Simulation summary

Task: estimate the r²SCAN with semicore states result for an In atom (bonded to 4 O at 2.02 to 2.15 Å) in In$_{2}$O$_{3}$ in the amorphous phase (sample 2, generated by quenching, no defect introduced) (remark: such values missed their lab check, which had only other elements; a learned potential made the glass).
Answer: ¹¹⁵In C_Q 194 MHz

Task: estimate the LAK on r²SCAN geometries result for an In atom (bonded to 6 O; to 5 O without the defect; 3.72 Å from the defect) at an O vacancy (charge +2; the missing O was bonded to 1 In, 1 Ga and 1 Zn; nearest metals Ga at 2.1 Å, Zn at 2.1 Å, In at 2.3 Å, In at 3.7 Å and In at 3.8 Å) in a-InGaZnO (In:Ga:Zn = 2:1:1) (remark: such values missed their lab check, which had only other elements; a learned potential made the glass).
Answer: ¹¹⁵In C_Q -233 MHz

Task: estimate the r²SCAN result for an In atom (neighbours O at 1.98, 2.05, 2.08 and 2.10 Å; nearest metal Ga at 3.17 Å; 3.45 Å from the defect) at interstitial H (charge +1; as a hydroxyl; nearest metals In at 2.6 Å, In at 2.6 Å, Ga at 2.7 Å, In at 3.1 Å and Zn at 3.2 Å) in amorphous In-Ga-Zn oxide (In:Ga:Zn = 10:1:1) (remark: such values missed their lab check, which had only other elements; a learned potential made the glass; the sign means little, as η is near 1).
Answer: ¹¹⁵In C_Q 225 MHz and η$_{Q}$ 0.99

Q: What does LAK on r²SCAN geometries give for an In atom (bonded to 5 O; 2.56 Å from the defect) at an O vacancy holding one H (charge +1; as H on metal; the missing O was bonded to 2 In, 1 Ga and 1 Zn; nearest metals Ga at 1.7 Å, In at 2.1 Å, In at 2.6 Å, Zn at 2.6 Å and Ga at 3.7 Å) in a-InGaZnO (In:Ga:Zn = 1:3:2) (remark: such values missed their lab check, which had only other elements; a learned potential made the glass)?
A: The ¹¹⁵In C_Q is 427 MHz.

Task: estimate the HSE06 on r²SCAN geometries result for an In atom (neighbours O at 2.11, 2.15, 2.26 and 2.28 Å; H at 1.76 Å; nearest metal Zn at 3.00 Å; 1.76 Å from the defect) at an O vacancy holding one H (charge +1; as H on metal; the missing O was bonded to 3 In and 1 Zn; nearest metals In at 2.0 Å, In at 2.3 Å, In at 2.5 Å, Zn at 2.6 Å and Zn at 2.6 Å) in In-Zn-O in the amorphous phase (In:Zn at. ratio 1:1) (remark: such values missed their lab check, which had only other elements; a learned potential made the glass).
Answer: ¹¹⁵In C_Q -269 MHz and η$_{Q}$ 0.50

Q: What does r²SCAN with semicore states give for an In atom (bonded to 5 O at 2.06 to 2.30 Å) in In-Zn-O in the amorphous phase (In:Zn at. ratio 1:2) (sample 2, generated by quenching, no defect introduced) (remark: such values missed their lab check, which had only other elements; a learned potential made the glass)?
A: The ¹¹⁵In C_Q is -165 MHz.

Q: What does LAK on r²SCAN geometries give for an In atom (with a share of the trapped electrons; neighbours O at 2.08, 2.21, 2.26, 2.28 and 2.37 Å; nearest metal Ga at 2.80 Å; 1.86 Å from the defect) at an O vacancy (charge 0; the missing O was bonded to 1 In, 1 Ga and 2 Zn; nearest metals Ga at 1.7 Å, In at 1.9 Å, Zn at 2.0 Å, Zn at 2.6 Å and Ga at 2.8 Å) in amorphous In-Ga-Zn oxide (In:Ga:Zn = 2:1:3) (remark: such values missed their lab check, which had only other elements; a learned potential made the glass; it may ionize in a larger cell)?
A: The ¹¹⁵In C_Q is -249 MHz and the η$_{Q}$ is 0.15.

Task: estimate the r²SCAN result for an In atom (bonded to 7 O; 3.96 Å from the defect) at an O vacancy (charge 0; the missing O was bonded to 1 In and 2 Ga; nearest metals Ga at 1.4 Å, Ga at 1.6 Å, In at 2.6 Å, In at 3.8 Å and In at 3.9 Å) in In-Ga-O in the amorphous phase (In:Ga at. ratio 1:1) (remark: such values missed their lab check, which had only other elements; a learned potential made the glass).
Answer: ¹¹⁵In C_Q 241 MHz and η$_{Q}$ 0.55

Q: What does HSE06 on r²SCAN geometries give for an In atom (bonded to 6 O; 2.21 Å from the defect) at an O vacancy (charge +2; the missing O was bonded to 4 In; nearest metals In at 2.2 Å, In at 2.5 Å, In at 2.6 Å, In at 2.6 Å and Zn at 2.9 Å) in In-Zn-O in the amorphous phase (In:Zn at. ratio 1:3) (remark: such values missed their lab check, which had only other elements; a learned potential made the glass)?
A: The ¹¹⁵In C_Q is 335 MHz.

Task: estimate the r²SCAN result for an In atom (bonded to 5 O at 2.07 to 2.25 Å) in a-InGaZnO (In:Ga:Zn = 2:2:1) (sample 1, generated by quenching, no defect introduced) (remark: such values missed their lab check, which had only other elements; a learned potential made the glass).
Answer: ¹¹⁵In C_Q 310 MHz and η$_{Q}$ 0.33

Task: estimate the r²SCAN result for an In atom (bonded to 4 O; 3.29 Å from the defect) at an O vacancy holding one H (charge -1; as H on metal; the missing O was bonded to 1 In, 1 Ga and 2 Zn; nearest metals Ga at 1.9 Å, Zn at 2.0 Å, In at 2.2 Å, Zn at 2.7 Å and Ga at 3.5 Å) in InGaZnO$_{4}$ in a low-density amorphous state at 5.53 g/cm³ (remark: such values missed their lab check, which had only other elements; a learned potential made the glass; it may ionize in a larger cell; metals trap two of the electrons, and in HSE06 such forms are almost never as stable as charge +1).
Answer: ¹¹⁵In C_Q -197 MHz and η$_{Q}$ 0.68

Task: estimate the HSE06 on r²SCAN geometries result for an In atom (bonded to 6 O; 2.59 Å from the defect) at interstitial H (charge -1; as a hydroxyl; nearest metals In at 2.6 Å, In at 2.6 Å, Zn at 2.7 Å, In at 2.8 Å and In at 2.8 Å) in a-InGaZnO (In:Ga:Zn = 4:1:1) (remark: such values missed their lab check, which had only other elements; a learned potential made the glass; metals trap two of the electrons, and in HSE06 such forms are almost never as stable as charge +1).
Answer: ¹¹⁵In C_Q 169 MHz

Task: estimate the r²SCAN result for an In atom (bonded to 6 O at 2.03 to 2.46 Å) in a-InGaZnO (In:Ga:Zn = 3:1:1) (sample 1, generated by quenching, no defect introduced) (remark: such values missed their lab check, which had only other elements; a learned potential made the glass; the sign means little, as η is near 1).
Answer: ¹¹⁵In C_Q -302 MHz and η$_{Q}$ 0.90

Q: What does LAK on r²SCAN geometries give for an In atom (bonded to 6 O; 3.54 Å from the defect) at an O vacancy (charge +2; the missing O was bonded to 2 In, 1 Ga and 1 Zn; nearest metals Ga at 1.7 Å, Zn at 2.1 Å, In at 2.4 Å, In at 2.5 Å and In at 3.5 Å) in a-InGaZnO (In:Ga:Zn = 2:3:1) (remark: such values missed their lab check, which had only other elements; a learned potential made the glass; includes a lasting rearrangement of the glass)?
A: The ¹¹⁵In C_Q is -117 MHz.

Q: What does LAK on r²SCAN geometries give for an In atom (bonded to 6 O; 2.57 Å from the defect) at an O vacancy holding two H (charge +2; as one H on metal and a hydroxyl; the missing O was bonded to 2 In and 1 Zn; nearest metals In at 2.0 Å, In at 2.1 Å, Zn at 2.3 Å, In at 3.2 Å and Zn at 3.3 Å) in a-InGaZnO (In:Ga:Zn = 5:1:3) (remark: such values missed their lab check, which had only other elements; a learned potential made the glass)?
A: The ¹¹⁵In C_Q is -135 MHz.

Q: What does r²SCAN give for an In atom (bonded to 6 O; 3.75 Å from the defect) at interstitial H (charge -1; as a hydroxyl; nearest metals Ga at 2.4 Å, Zn at 2.6 Å, Zn at 2.8 Å, In at 2.9 Å and Ga at 3.0 Å) in a-InGaZnO (In:Ga:Zn = 4:2:3) (remark: such values missed their lab check, which had only other elements; a learned potential made the glass; metals trap two of the electrons, and in HSE06 such forms are almost never as stable as charge +1)?
A: The ¹¹⁵In C_Q is 152 MHz and the η$_{Q}$ is 0.84.